At the r2SCAN level, CsSbBrF3 (P-1, No. 2) shows a second-order elastic constant C45 of 0.1 GPa, a second-order elastic constant C46 of -1.2 GPa and a second-order elastic constant C56 of 1.2 GPa. At the r2SCAN level, the neodymium platinum antimonide NdPtSb (P6_3mc, No. 186) shows a second-order elastic constant C11 of 185 GPa, a second-order elastic constant C12 of 115 GPa, a second-order elastic constant C13 of 62.8 GPa, a second-order elastic constant C33 of 96.4 GPa and a second-order elastic constant C44 of 44.5 GPa. At the r2SCAN level, the tantalum vanadium boride Ta3V3B4 (Amm2, No. 38) shows a second-order elastic constant C44 of 215 GPa, a second-order elastic constant C55 of 225 GPa and a second-order elastic constant C66 of 236 GPa. At the r2SCAN level, Sr2RhAuIn4 intermetallic (Amm2, No. 38) shows a second-order elastic constant C11 of 83.9 GPa, a second-order elastic constant C12 of 56.2 GPa, a second-order elastic constant C13 of 29.1 GPa, a second-order elastic constant C22 of 103 GPa, a second-order elastic constant C23 of 40.0 GPa and a second-order elastic constant C33 of 63.7 GPa. According to r2SCAN, KZn4Sb3O12 (R3, No. 146) has a second-order elastic constant C15 of -10.3 GPa. According to r2SCAN, CaAlF5 (P21/c) has a second-order elastic constant C11 of 85.1 GPa, a second-order elastic constant C12 of 62.9 GPa, a second-order elastic constant C13 of 43.0 GPa, a second-order elastic constant C22 of 117 GPa, a second-order elastic constant C23 of 43.6 GPa and a second-order elastic constant C33 of 132 GPa. At the r2SCAN level, Pd3Pt4Cu intermetallic (C2/m, No. 12) shows a second-order elastic constant C11 of 297 GPa, a second-order elastic constant C12 of 199 GPa, a second-order elastic constant C13 of 167 GPa, a second-order elastic constant C22 of 282 GPa, a second-order elastic constant C23 of 211 GPa and a second-order elastic constant C33 of 305 GPa. According to r2SCAN, the calcium vanadium platinum silicide Ca2VPt3Si4 (P-4m2, No. 115) has a second-order elastic constant C11 of 184 GPa, a second-order elastic constant C12 of 78.1 GPa, a second-order elastic constant C13 of 111 GPa, a second-order elastic constant C33 of 189 GPa, a second-order elastic constant C44 of 54.1 GPa and a second-order elastic constant C66 of 48.0 GPa. At the r2SCAN level, SrAgAuAl2 (Imm2) shows a second-order elastic constant C11 of 107 GPa, a second-order elastic constant C12 of 33.0 GPa, a second-order elastic constant C13 of 64.1 GPa, a second-order elastic constant C22 of 106 GPa, a second-order elastic constant C23 of 63.1 GPa and a second-order elastic constant C33 of 95.9 GPa. According to r2SCAN, the calcium niobium nitride CaNbN2 (R-3m, No. 166) has a second-order elastic constant C11 of 410 GPa, a second-order elastic constant C12 of 99.9 GPa, a second-order elastic constant C13 of 109 GPa, a second-order elastic constant C33 of 398 GPa, a second-order elastic constant C44 of 144 GPa and a second-order elastic constant C14 of 21.9 GPa. At the r2SCAN level, Ca2V2O7 (calcium pyrovanadate) (C2/m, No. 12) shows a second-order elastic constant C11 of 145 GPa, a second-order elastic constant C12 of 53.1 GPa, a second-order elastic constant C13 of 65.8 GPa, a second-order elastic constant C22 of 99.5 GPa, a second-order elastic constant C23 of 67.8 GPa and a second-order elastic constant C33 of 115 GPa. According to r2SCAN+rVV10, the calcium aluminum selenide CaAl4Se7 (Pmn2_1, No. 31) has a second-order elastic constant C44 of 10.2 GPa, a second-order elastic constant C55 of 13.4 GPa and a second-order elastic constant C66 of 13.2 GPa. At the r2SCAN level, WPd6Zn intermetallic (P4/mmm, No. 123) shows a second-order elastic constant C11 of 289 GPa, a second-order elastic constant C12 of 161 GPa, a second-order elastic constant C13 of 157 GPa, a second-order elastic constant C33 of 267 GPa, a second-order elastic constant C44 of 105 GPa and a second-order elastic constant C66 of 115 GPa. According to r2SCAN, the rhodium iridium silicide RhIr2Si2 (P-3m1, No. 164) has a second-order elastic constant C11 of 417 GPa, a second-order elastic constant C12 of 183 GPa, a second-order elastic constant C13 of 189 GPa, a second-order elastic constant C33 of 314 GPa, a second-order elastic constant C44 of 136 GPa and a second-order elastic constant C14 of -36.8 GPa. At the r2SCAN level, Ca4Ag2Ga intermetallic (R-3m, No. 166) shows a second-order elastic constant C11 of 60.0 GPa, a second-order elastic constant C12 of 23.1 GPa, a second-order elastic constant C13 of 17.9 GPa, a second-order elastic constant C33 of 54.6 GPa, a second-order elastic constant C44 of 18.8 GPa and a second-order elastic constant C14 of 2.3 GPa. At the r2SCAN level, ordered BeTe0.75Se0.25 (P-4m2, No. 115) shows a second-order elastic constant C11 of 131 GPa, a second-order elastic constant C12 of 18.8 GPa, a second-order elastic constant C13 of 41.2 GPa, a second-order elastic constant C33 of 107 GPa, a second-order elastic constant C44 of 55.3 GPa and a second-order elastic constant C66 of 33.7 GPa. According to r2SCAN, the strontium copper fluoride Sr2Cu5F14 (C2/c, No. 15) has a second-order elastic constant C44 of 27.2 GPa, a second-order elastic constant C55 of 20.7 GPa, a second-order elastic constant C66 of 1.5 GPa, a second-order elastic constant C15 of -5.7 GPa, a second-order elastic constant C25 of -7.2 GPa and a second-order elastic constant C35 of 5.5 GPa. At the r2SCAN level, Ca2GeAs2 (Cmc21) (remark: elastically unstable) shows a second-order elastic constant C44 of 27.5 GPa, a second-order elastic constant C55 of 27.8 GPa and a second-order elastic constant C66 of -6.0 GPa. According to r2SCAN, BaPdPt intermetallic (Imma, No. 74) has a second-order elastic constant C44 of 37.3 GPa, a second-order elastic constant C55 of 41.5 GPa and a second-order elastic constant C66 of 25.5 GPa. According to r2SCAN, ScZr3N (Pm-3m) has a second-order elastic constant C11 of 189 GPa, a second-order elastic constant C12 of 97.1 GPa and a second-order elastic constant C44 of 79.5 GPa. According to r2SCAN, ordered Ge0.1875Si0.8125 (P1, No. 1) has a second-order elastic constant C45 of -7.1 GPa, a second-order elastic constant C46 of 9.0 GPa and a second-order elastic constant C56 of -2.8 GPa. According to r2SCAN, SmCuPb (P63/mmc) has a second-order elastic constant C11 of 153 GPa, a second-order elastic constant C12 of 60.9 GPa, a second-order elastic constant C13 of 45.9 GPa, a second-order elastic constant C33 of 83.3 GPa and a second-order elastic constant C44 of 50.1 GPa. At the r2SCAN level, Ba3MgSb2O9 (P6_3/mmc, No. 194) shows a second-order elastic constant C11 of 204 GPa, a second-order elastic constant C12 of 70.0 GPa, a second-order elastic constant C13 of 53.5 GPa, a second-order elastic constant C33 of 239 GPa and a second-order elastic constant C44 of 39.6 GPa. According to r2SCAN, PrRu2Al10 intermetallic (Cmcm, No. 63) has a second-order elastic constant C11 of 236 GPa, a second-order elastic constant C12 of 58.1 GPa, a second-order elastic constant C13 of 65.6 GPa, a second-order elastic constant C22 of 263 GPa, a second-order elastic constant C23 of 57.2 GPa and a second-order elastic constant C33 of 229 GPa.